First-principles data

OH-terminated α-cristobalite SiO2(101) with 4.9 single Si-OH groups per nm², band of the bend of CH bonded to two C and Mg (mixed with the C-C stretch of CH bonded to two C and Mg; the 2nd highest in wavenumber of 4 such; 2 modes per cell) at the reacting site after the step O-SiMe3* + MgCp2 → O-Mg(C5H5)* + Si(C5H5)Me3 (earlier: SiMe3(NMe2) binds at O-H and loses NMe2 as HNMe2), slab model with a cell area of 1.6 nm² by PBEsol (remark: not checked against measurements; the product may have lower forms) -> infrared band strength per cell for out-of-plane polarisation 5.3 km/mol